{"formula": "monoclinic IrCS4", "sg": "No. 14", "xc": "DFT (PBEsol)", "density of states within about 0.4 eV of the Fermi level [states/eV per atom]": 0.135, "shear modulus (Hill average) [GPa]": 38.95, "Young's modulus (Hill average) [GPa]": 96.19}
{"formula": "tetradymite-type Sb2SeTe2", "sg": "No. 166", "case": "substitutional iodine on the tellurium site, 1 of 14 replaced", "xc": "PBE+D3(BJ)", "remark": "doubtful", "substitution energy [eV]": 0.03}
{"formula": "GeSi7", "sg": "Pm", "case": "P substituting for Si (site 4 of 7), 3.57% P", "xc": "GFN1-xTB (tight binding)", "computed widest gap near the Fermi level [eV]": 0.443, "computed gap between filled and empty levels [eV]": 0.000}
{"formula": "monoclinic TiRuV4W2O20", "sg": "No. 6", "xc": "PET-OMat-S (machine-learned potential)", "volume [Å³/atom]": 16.4}